DFT results

At the RPBE on rescaled r2SCAN geometries level, S_i in W (space group Im-3m, #229) (most stable site, S next to 6 W, S taken from H2S with release of H2) (remark: not checked against measurements) shows a solution energy E_sol excluding zero-point energy of 6.17 eV and a heat of solution with the ZPE correction calculated in r2SCAN of 6.12 eV.

At the r2SCAN-D4//ωB97X-D3(BJ) level, gaseous AlMe2(OtBu) (name: (tert-butoxo)dimethylaluminium) (remark: not checked against measurements) shows a VIE of 8.80 eV and an adiabatic IP of 8.56 eV.

At the GGA-PBEsol level, the (021) twin grain boundary in monoclinic HfO2 (remark: from thin grains and few k-points, so it can be tenths of an eV off) shows an E_HO − E_VBM(bulk) of -0.11 eV and a lowest unoccupied level relative to the bulk conduction band minimum of 0.03 eV.

According to transition-state theory on optB88-vdW//r2SCAN+rVV10, the reaction RuO4 → RuO3* + O* at a full inhibitor layer of hexafluoroacetylacetone (enol) (bound by Hhfac → C5HO2F6* + ½ H2; 2.5 per nm²), less one molecule per cell, on bare Ru(0001) (1.57 nm² cell, gas at 10 Pa) (remark: not checked against measurements; from a constrained structure, not a true saddle; the inhibitors move aside, over an unknown barrier; with estimated vibrations) has a log10 of the net rate per site in s⁻¹ at 150 °C, for this reaction in the absence of competing ones of 4.1, a log10 of the net rate per site in s⁻¹ at 250 °C, for this reaction in the absence of competing ones of 3.7 and a log10 of the net rate per site in s⁻¹ at 350 °C, for this reaction in the absence of competing ones of 3.3.

At the r²SCAN level, an O atom (bonded to 1 In, 1 Ga and 2 Zn; 3.49 Å from the defect) at an O vacancy holding one H (charge -1; as H on metal; the missing O was bonded to 2 In and 1 Zn; nearest metals In at 2.0 Å, In at 2.1 Å, Zn at 2.4 Å, Ga at 2.8 Å and Ga at 2.9 Å) in glassy InGaZnO4 (remark: not checked against measurements; a learned potential made the glass; metals trap two of the electrons, and in HSE06 such forms are almost never as stable as charge +1; without the cell's charged background, about 0.2 eV higher per unit of positive charge; with the core hole its sign may differ) shows an initial-state O 1s core-level shift (CLS) from the mean O binding energy in the defect-free film of -0.82 eV and a change in the atom's initial-state O 1s binding energy on introducing the defect of -0.04 eV.

At the harmonic transition-state theory on rev-vdW-DF2 level, the step IrF* + H* ⟶ HF* + Ir* on the Ir(111) slab (remark: this method missed its lab check on barriers; the saddle is only one stage's, and another may be higher; DFT didn't follow the whole path) shows a log10 of the forward rate constant in s⁻¹ at 200 °C, per site at unit coverages of -2.9, a log10 of the forward rate constant in s⁻¹ at 300 °C, per site at unit coverages of -0.2, a log10 of the forward rate constant in s⁻¹ at 400 °C, per site at unit coverages of 1.8 and a log₁₀(k_−1/s⁻¹), reverse step, per site with θ = 1 for each reacting adsorbate, T = 300 °C of 11.5.

According to transition-state theory on r2SCAN+rVV10 (no better than guessing on published processes), the initial uptake of (2,4-dimethylpentadienyl)(ethylcyclopentadienyl)ruthenium after the inhibitor butanal (100 Pa; a full layer wherever it stays) on uncovered Ru(0001) compared with a SiOCH surrogate, methylated amorphous SiO2 carrying 2.8 Si-bound CH3 and 1.4 OH per nm² (precursor at 10 Pa) (remark: this method missed its lab check on sticking probabilities; first steps on ideal surfaces, not a film's selectivity; one patch of a glass that a learned potential made; the slab may have a lower form; this approach missed its lab check on selectivity; uptake on Ru(0001) may be too high; uptake on SiOCH may be too low) has an orders of magnitude by which uptake on Ru(0001) is faster than on SiOCH at 250 °C of 1.2 and an orders of magnitude by which uptake on Ru(0001) is faster than on SiOCH at 350 °C of 0.5.

At the r2SCAN+rVV10 level, an F atom (in HF, which has no bond to the surface; bonded to H; accepting 2 H bonds from O, donating an H bond to O) of reacted F2 (split into F (on O) and HF (with H from the slab, with no bond to the surface)) on hydroxylated α-Al2O3(0001), with 15.3 bridging OH per nm² (coverage 0.73 per nm²) (remark: other products may be lower) shows a F–H bond length of 1.01 Å, a shortest HB length r_HB (H to acceptor, accepted from O–H) of 1.95 Å, a H-bond distance between its own H and the accepting O atom of 1.40 Å and a height h above the top non-H atom of the adsorbate-free slab of 2.1 Å.

At the r2SCAN + transition-state theory with r2SCAN vibrations level, Ru2Al3 (space group I4/mmm, #139) (stoichiometric crystal) (remark: this method missed its lab check on diffusion in compounds; a lower path may exist; uses lower magnetic states in which it wasn't relaxed) shows a local Arrhenius slope −k_B ∂ln D/∂(1/T) at 300 °C for net-transport, non-tracer D of whole formula units along c of 6.11 eV, a log10[D_f.u. (cm² s⁻¹)] for net mass transport, not tracer diffusion, at 100 °C, ∥ c of -81.6, a log10[D_f.u. (cm² s⁻¹)] for net mass transport, not tracer diffusion, at 300 °C, ∥ c of -53.1, a log10[D_f.u. (cm² s⁻¹)] for net mass transport, not tracer diffusion, at 400 °C, ∥ c of -45.0, a c-axis Arrhenius prefactor of the net-transport diffusivity of formula units, non-tracer of 4 cm²/s and a pressure-derived activation volume V_a of the formula-unit mass-transport diffusivity (non-tracer), along [001] of 1.64 atomic volumes.

At the r2SCAN+rVV10//rev-vdW-DF2 level, CH3CH2C(O)CHCHCHCH on the (111) surface of rhodium (remark: the same calculation in rev-vdW-DF2 missed its lab check; the slab's lower magnetic state isn't used) shows an energy of formation from CH4(g), H2O(g) and H2(g) of 5.86 eV.

At the rev-vdW-DF2 level, *CH2NHCHC → *CHNHCHC + *H over Ni(111) (remark: this method missed its lab check) shows a barrier height from the adsorbed reactant to the transition state of 0.44 eV.

At the RPBE ΔSCF on r2SCAN+rVV10 geometries level, a surface Al atom (bonded to 6 Ni and 2 Al, and to Cl of the adsorbate; 0.2 Å above the adsorbate-free surface's top heavy atom; one of 4 alike) beside intact adsorbed MoCl5 on clean (110)-oriented NiAl surface (coverage 1.08 per nm²) (remark: its lab check passed, but had no case like this; may be in another magnetic state; its calibration, in a metal, may not carry over) shows a binding energy of the Al 2p3/2 photoemission line (zero at the Fermi level, calibrated using one measured line) of 72.34 eV.

At the PBE0-D3(BJ)/SMD//B3LYP-D4 level, Si(CH3)(OH)2–OH + H3PO4 (aqueous Si–O cleavage, low-k organosilicate cluster model) (3 further explicit waters, etchant at 1 mol/L, an alternative to the lowest path found, associative path) (remark: this method missed its lab check) shows a Gibbs free energy of activation ΔG‡ at 25 °C for the greatest climb from the reactants or any previously reached minimum of 76.0 kJ/mol.

At the ωB97M-V without VV10//ωB97X-D3(BJ) level, gaseous Ir(CO)(CNMe) (name: carbonyl(methyl isocyanide)iridium) shows a permanent electric dipole moment of 6.72 D.

According to B3LYP-D4/C-PCM, the second intermediate in the aqueous cleavage of the Si-Si bond of Si(OH)3-SiH2OH (a cluster model of silicon) by HF2⁻ (3 further explicit waters, etchant at 1 mol/L, associative path; at this point: with the bond broken and a new group on the center) has a d(Si–Si) for the bond to the leaving group of 4.042 Å, a new Si–F bond length of 1.612 Å and a ∠(new ligand–central atom–leaving group) of 155 degrees.

At the ωB97M-V/C-PCM//B3LYP-D4 with no outer waters level, the aqueous equilibrium [TaO(OH)3(H2O)2] + CH4N2O ⇌ [Ta(CH4N2O)(OH)5] + H2O (ligand, in any protonation state: urea) (remark: not checked against measurements, and ωB97M-V/SMD's mean absolute error on binding constants is 8.1 log units) shows a log10(K_eq) at T = 25 °C of 6.1.

At the LDA level, rutile TiO2 with 1 Zn for Ti and 2 Sb for Ti in 8 formula units (lowest arrangement found, stress-free, space group Imm2, the ideal rutile cell's axes a ≤ b) (remark: not checked against measurements; undoped rutile TiO2 comes out much too soft; includes local shifts around the defects) shows an average Ti polar off-centering along a of 0.000 Å, a site-averaged Ti polar displacement δ_b of 0.000 Å and an avg. Ti polar shift ∥ c of 0.032 Å.

At the PBE0-D3(BJ)/SMD//B3LYP-D4 with 12 explicit outer waters level, the loss of H⁺ from [Co(H3SiO4)(H2O)5]⁺ to give [Co(H3SiO4)(OH)(H2O)4] in water (ligand, in any protonation state: silicate) (remark: the same calculation in ωB97M-V/SMD missed its lab check; the method's mean absolute error on like measurements is 2.2 log units) shows a pKa (25 °C) of 7.6.

At the B3LYP-D4/C-PCM with no outer waters level, the aqueous [Cu(CH5N)(H2O)5]²⁺ ion (octahedral, doublet, ligand bound by 1 amine N; ligand, in any protonation state: methylamine) shows a d(O–H) of the most positively charged hydrogen of 0.972 Å, a ZPE correction of 497.7 kJ/mol and a Cu coordination number of 6.

According to r²SCAN, the B interstitial at a (131) twin boundary in C54-phase TiSi2 (2.74 solute atoms per nm², with a the shortest axis and c the longest) has a minimum B-Si distance of 1.91 Å, a minimum B-Ti distance of 2.27 Å, a boron solute charge by Bader partitioning of -2.45 e and an expansion normal to the boundary relative to the clean boundary of 0.22 Å.

According to r2SCAN+rVV10, TaCl5 on trimethylsilylated α-cristobalite SiO2(101) (2.4 OSiMe3 and 2.4 OH per nm²) (coverage 0.61 per nm², intact) (remark: distant slab atoms move, so it may depend on the cell's size; one of several forms of this termination) has a slab deformation energy of 0.70 eV, an adsorbate deformation energy of 0.38 eV, an interaction energy of the deformed adsorbate and surface of -1.98 eV, a dispersion component of the adsorption energy from the nonlocal correlation functional of -0.78 eV, a zero-point energy change upon adsorption (ΔZPE) of 0.03 eV and a highest harmonic wavenumber of the adsorbate of 399 cm-1.

According to ωB97M-V//ωB97X-D3(BJ), the gas-phase dissociation MeNH2⁺ → CH3⁺ + NH2 (parent molecule: methylamine) (remark: not checked against measurements) has an E_diss at 0 K of 4.40 eV.

At the r2SCAN + T-matrix and Boltzmann transport level, V on Ga's site in zinc-blende GaAs (space group F-43m) (neutral, 2 unpaired electrons, 1e20 defects/cm³) (remark: this method missed its lab check; leaves out scattering by the defect's spin or reorientation) shows a relative lowering of the 300 K lattice thermal conductivity of 21 % and a 1/κ_defective − 1/κ_pristine at 300 K of 6.1 m K/kW.

At the ωB97M-V/SMD//B3LYP-D4 level, the aqueous cleavage of the Si-N bond of SiF3-NHSiH3 (a cluster model of silicon nitride) by acetic acid (3 further explicit waters, etchant at 1 mol/L, associative path) (remark: this method missed its lab check; in ωB97M-V/SMD it lies below a neighboring minimum, so is no barrier from that side) shows a ΔG of TS2 vs. separated reactants (H transfer, 25 °C) of 13.0 kJ/mol and a ΔG(TS3, H transfer) vs. separated reactants at 25 °C of 17.3 kJ/mol.